DFT results

formula, symmetry, system, functional, remark, ⁹¹Zr anisotropic hyperfine coupling constant b (A∥ = a + 2b) [MHz]
wurtzite AlN, #186, "O–Zr complex (O_N–Zr_Al), charge -1, spin 1/2, about Cs symmetry, nucleus: Zr with 1 O at 2.11 Å and 4 N at 2.11 to 2.80 Å, part of the defect and with the most spin", r2SCAN on HSE06 geometries, "hardly checked against measurements for such a metal; the orbital term is left out, and may be large; the isotropic part lacks core polarization; in a test radical the isotropic part was over 25% off the all-electron value", 13.5
monoclinic ZrO2, #14, "Ir atom occupying a Zr lattice site, charge +2, spin 3/2, about C1 symmetry, nucleus: Zr with 7 O at 2.03 to 2.42 Å, 3.4 Å from the atom with the most spin", hybrid DFT (HSE06), hardly checked against measurements for such a metal; the isotropic part lacks core polarization, -0.76
monoclinic HfO2, #14, "Zr–O complex (Zr_Hf–O_i), charge -1, spin 1/2, about C1 symmetry, nucleus: Zr with 8 O at 2.06 to 2.38 Å, part of the defect, 2.35 Å from the atom with the most spin", DD-PBE0 on HSE06 geometries, this charge is never the stable one; the isotropic part lacks core polarization, -0.43
ordered Hf0.5Zr0.5O2, #7, "F–Ti complex (F_O–Ti_Hf), polar orthorhombic phase, Hf and Zr in alternate (001) planes, charge 0, spin 1/2, on the O site with 2 Hf and 1 Zr at a mean 2.11 Å, about C1 symmetry, nucleus: Zr with 7 O at 2.04 to 2.25 Å, 3.35 Å from the atom with the most spin", hybrid DFT (HSE06), hardly checked against measurements for such a metal; the isotropic part lacks core polarization, 0.29
ZrSiO4, I41/amd, "vacancy of O, charge +1, spin 1/2, about Cs symmetry, nucleus: Zr with 7 O at 2.08 to 2.23 Å, 3.13 Å from the atom with the most spin", hybrid DFT (HSE06), this charge is never the stable one; the isotropic part lacks core polarization, -2.51
alpha-Al2O3, -, "Zn–Zr complex (Zn_Al–Zr_Al), charge -1, spin 1/2, about C1 symmetry, nucleus: Zr with 6 O at 1.96 to 2.23 Å, part of the defect and with the most spin", r2SCAN on HSE06 geometries, "hardly checked against measurements for such a metal; the orbital term is left out, and may be large; the isotropic part lacks core polarization; in a test radical the isotropic part was over 25% off the all-electron value", 24.8
MgO, Fm-3m, "Zr on Mg's site, charge 0, spin 1, about D4h symmetry, nucleus: Zr with 6 O at 2.21 to 2.28 Å, part of the defect and with the most spin", PBEsol on HSE06 geometries, "hardly checked against measurements for such a metal; a mean over unlike nuclei or directions; the orbital term is left out, and may be large; the isotropic part lacks core polarization", -9.87
alpha-quartz SiO2, #154, "C–Zr complex (C_Si–Zr_Si), charge -1, spin 1/2, about C1 symmetry, nucleus: Zr with 5 O at 1.94 to 2.13 Å, part of the defect, 3.04 Å from the atom with the most spin", DD-PBE0 on HSE06 geometries, "a lower, rearranged state exists; the isotropic part lacks core polarization", -2.91